Calculations on YIn2As3 (I4/mmm, #139) with r²SCAN yield a density of 6.308 g/cm³, a mean distance to the nearest neighbour of 2.841 Å, a lattice constant a of 4.051 Å, a lattice constant c of 17.43 Å and a mean distance from the In site to its 6 nearest neighbours of 2.869 Å.